CNNb2Zr2 (P4mm); DFT-r2SCAN; formation energy from the elements: -0.72 eV per atom